Task: estimate the r2SCAN+rVV10 result for C6H18O6OsP3S6 [C2/c].
Answer: principal component of the electric field gradient at the osmium site -29.9 ×10²¹ V/m², Os quadrupolar asymmetry parameter η_Q 0.07, magnitude of C_Q(Os) 621 MHz and max. NQR freq. (Os) 311 MHz

Q: What does r²SCAN give for orthorhombic barium indium osmium oxide (Ba3In2OsO9) [Immm, no. 71]?
A: The principal component of the electric field gradient at the osmium site is -12.6 ×10²¹ V/m², the Os quadrupolar asymmetry parameter η_Q is 0.38, the magnitude of C_Q(Os) is 262 MHz and the max. NQR freq. (Os) is 134 MHz.